Computed values

Within DFT-r2SCAN, Co2Ge3Se4S4 in I-4 is found to have a net magnetization of 0.00 μB/atom.